DFT results

Compound, Space group, Case, Functional, Remark, Result
ThCr2Si2-type GdIr₂Si₂, -, "+2% biaxial strain parallel to (001), zero out-of-plane strain", HSEsol, -, DOS near E_F (about ±0.4 eV) 0.246 states/eV per atom; maximum local spin moment 7.137 μ_B; E(ε) − E(0) 19.78 meV/atom; mean in-plane normal stress in the tension-positive convention 9.335 GPa
RuPdAl2, P4/mmm, -, r2SCAN, -, DOS near E_F (about ±0.4 eV) 0.236 states/eV per atom; G_H 113.0 GPa; VRH-averaged elastic modulus E 285.8 GPa; ω_max(Γ) of the simulation cell 341.8 cm^-1; Poisson's ratio (Voigt–Reuss–Hill average) 0.265; aggregate compressional wave velocity V_P 6.638 km s⁻¹
TaNb2Au6Al3, Cmmm, -, HSE06, -, DOS near E_F (about ±0.4 eV) 0.390 states/eV per atom
Mg6Ga3Si2Ge, C2, "-2.4% biaxial strain in the (001) plane, other dimensions held", PBEsol, -, DOS near E_F (about ±0.4 eV) 0.217 states/eV per atom; E(ε) − E(0) 11.53 meV/atom; mean in-plane normal stress in the tension-positive convention -4.279 GPa
ordered In₂.₅Ga₀.₅S₄, I-4, +2% uniaxial strain parallel to [110], v2-sregTM, -, DOS near E_F (about ±0.4 eV) 0.260 states/eV per atom
GaAl6N3As4, R3m, -, HSE06, -, DOS near E_F (about ±0.4 eV) 0.052 states/eV per atom
GePb₃C₃Sn, Cm, -, r2SCAN+SOC, -, DOS near E_F (about ±0.4 eV) 0.074 states/eV per atom
HfTi₂InC, P4/mmm, -, PBEsol, -, DOS near E_F (about ±0.4 eV) 0.711 states/eV per atom
Pd₉AlSn₂, P-3m1, -, HSE06, -, DOS near E_F (about ±0.4 eV) 0.388 states/eV per atom; G_H 55.88 GPa; VRH-averaged elastic modulus E 150.8 GPa; ω_max(Γ) of the simulation cell 217.4 cm^-1; excess enthalpy over a mechanical mixture of Pm-3m Pd₃Sn and Pm-3m Pd₃Al 8.334 meV/atom; Poisson's ratio (Voigt–Reuss–Hill average) 0.350
Pt3STe4Se, R3, -, SCAN+rVV10, -, DOS near E_F (about ±0.4 eV) 0.313 states/eV per atom; excess enthalpy over a mechanical mixture of R3 Pt₃SSe₅ and R3 Pt₃STe₅ 11.76 meV/atom
Nb₂WAlC₂, P6₃mc, -, LDA, -, DOS near E_F (about ±0.4 eV) 0.381 states/eV per atom
CaY₂Ag₂Au, I4mm, -, MS-B86bl, -, DOS near E_F (about ±0.4 eV) 0.644 states/eV per atom
Ti₂Ir₂RhPt₃, Fmmm, -, PBEsol, -, DOS near E_F (about ±0.4 eV) 0.511 states/eV per atom; G_H 170.0 GPa; VRH-averaged elastic modulus E 426.4 GPa; ω_max(Γ) of the simulation cell 241.3 cm^-1; excess enthalpy over a mechanical mixture of P4/mmm TiIrPt₂ and P4/mmm TiIrRh₂ -20.73 meV/atom; Poisson's ratio (Voigt–Reuss–Hill average) 0.254
TaTiMo₁₀, C2/m, -, r2SCAN+SOC, -, DOS near E_F (about ±0.4 eV) 0.475 states/eV per atom; excess enthalpy over a mechanical mixture of Cmmm TiMo₅ and Cmmm TaMo₅ -1.526 meV/atom
WHf₃Se₈, P-6m2, -, rSCAN, -, DOS near E_F (about ±0.4 eV) 0.211 states/eV per atom
Ca₉Te₂Se, C2/m, -, r2SCAN+SOC, -, DOS near E_F (about ±0.4 eV) 0.683 states/eV per atom
ScPdCu₃Ni, R3m, -, r2SCAN, -, DOS near E_F (about ±0.4 eV) 0.441 states/eV per atom; ω_max(Γ) of the simulation cell 352.6 cm^-1; excess enthalpy over a mechanical mixture of F-43m ScPdNi₄ and F-43m ScPdCu₄ -13.16 meV/atom
AgAuAl₂, P4mm, -, GAM, doubtful: it relaxed to a cell whose proportions differ from the given one's by over 8%, DOS near E_F (about ±0.4 eV) 0.258 states/eV per atom; excess enthalpy over a mechanical mixture of P4/nmm AuAl and P4/nmm AgAl -3.154 meV/atom
Ti6NbMoC4, R3m, -, PBEsol, -, DOS near E_F (about ±0.4 eV) 0.727 states/eV per atom; G_H 42.17 GPa; VRH-averaged elastic modulus E 116.8 GPa; elastic modulus C11 286.0 GPa; elastic modulus C12 135.1 GPa; elastic modulus C13 89.67 GPa
Sc₃Zr, I4/mmm, -, BEEF-vdW, -, DOS near E_F (about ±0.4 eV) 1.551 states/eV per atom
CaLaZnIn, Imm2, -, PBEsol, -, DOS near E_F (about ±0.4 eV) 0.609 states/eV per atom
AuAgIn₃Sn, Pmm2, -, PBEsol, -, DOS near E_F (about ±0.4 eV) 0.365 states/eV per atom; ω_max(Γ) of the simulation cell 151.4 cm^-1
ordered Zr₂Si₀.₇₅Ge₀.₂₅, P422, -, r2SCAN, -, DOS near E_F (about ±0.4 eV) 0.497 states/eV per atom; ω_max(Γ) of the simulation cell 332.9 cm^-1; excess enthalpy over a mechanical mixture of I4/mcm Zr₂Si and I4/mcm Zr₂Ge 1.218 meV/atom
B2 ScRu, Pm-3m, -, LDA, -, DOS near E_F (about ±0.4 eV) 0.869 states/eV per atom